Computed values

Task: estimate the r2SCAN's bands and phonons, by Fröhlich's formula result for PbCaSe<sub>2</sub> (space group R-3m, No. 166).
Answer: Fröhlich coupling constant α of the more strongly coupled carrier (r2SCAN phonons) 1.3

Task: estimate the r2SCAN's bands and phonons, by Fröhlich's formula result for K<sub>2</sub>Se<sub>3</sub> (space group Cmc2<sub>1</sub>, No. 36).
Answer: Fröhlich coupling constant α of the more strongly coupled carrier (r2SCAN phonons) 2.3